## amorphous InGaZnO4, Ga atom (neighbours O at 1.81, 1.84, 1.85 and 1.89 Å; nearest metal Ga at 2.92 Å; 4.47 Å from the defect) at an O vacancy (charge +1; the missing O was bonded to 1 Ga and 2 Zn; nearest metals Zn at 1.8 Å, Ga at 1.8 Å, Zn at 2.3 Å, Zn at 2.6 Å and Zn at 3.2 Å)
HSE06 on r2SCAN geometries results
remark: a learned potential made the glass; it may ionize in a larger cell; this form is never the stable one in HSE06
s contribution to the local spin moment in the PAW sphere: 0.005 electrons
p component of the local spin magnetization in the PAW sphere: 0.005 electrons
n_d↑ − n_d↓ in the atom's PAW sphere: 0.001 electrons